Computed values

According to PBEsol, the band of the bend of OH bonded to B (mixed with the Si-O stretch of O bonded to B and Si; B-O stretch of O bonded to B and Si; the higher in wavenumber of 2 such; one mode per cell) at the reacting site before the step B-O-H* + HfCl4 → B-O-HfCl3* + HCl (earlier: BCl3 binds at O-H and loses Cl as HCl, then H2O replaces the grafted group's Cl with OH, releasing HCl (twice)) on alpha-cristobalite SiO2 (101) surface carrying 4.9 × 10¹⁴ single silanols/cm² (supercell cross-section 1.6 nm²) (remark: not checked against measurements) has an infrared intensity (per cell, field normal to the surface) of 62 km/mol. At the PBEsol level, the band of the As-H stretch of AsH2 bonded to Si (the higher in wavenumber of 2 such; one mode per cell) at the reacting site after the step AsH3(g) → AsH2* + H* (at the two atoms of one dimer (bare Si and bare Sn)) on bare Si(001) slab with the (2×1) reconstruction (supercell cross-section 2.4 nm²) (remark: not checked against measurements; the product may have lower forms; rough, from few k-points) shows an infrared intensity (per cell, summed over both in-plane directions) of 47 km/mol.